Computed values

Crystal  Space group  Theory  Result
Pt9VSc2  P4/mmm  r²SCAN  field gradient Vzz (Sc) 0.14 ×10²¹ V/m²; field gradient's asymmetry (Sc) 0.00; quadrupole coupling size (Sc) 0.730 MHz; highest NQR line (Sc) 0.157 MHz; field gradient Vzz (V) -3.13 ×10²¹ V/m²; field gradient's asymmetry (V) 0.00
WIn2O6  P2/c  r²SCAN  field gradient Vzz (W) 24.0 ×10²¹ V/m²; field gradient's asymmetry (W) 0.53
TlRbGeS3  C2/m  r2SCAN+rVV10  field gradient Vzz (Rb) 3.09 ×10²¹ V/m²; field gradient's asymmetry (Rb) 0.18; quadrupole coupling size (Rb) 9.98 MHz; highest NQR line (Rb) 5.02 MHz; field gradient Vzz (Tl) -11.6 ×10²¹ V/m²; field gradient's asymmetry (Tl) 0.23
BiSr3As  Pmmn  r2SCAN+rVV10  field gradient Vzz (Bi) -23.8 ×10²¹ V/m²; field gradient's asymmetry (Bi) 0.25; quadrupole coupling size (Bi) 243 MHz; highest NQR line (Bi) 40.3 MHz; field gradient Vzz (As) -2.23 ×10²¹ V/m²; field gradient's asymmetry (As) 0.96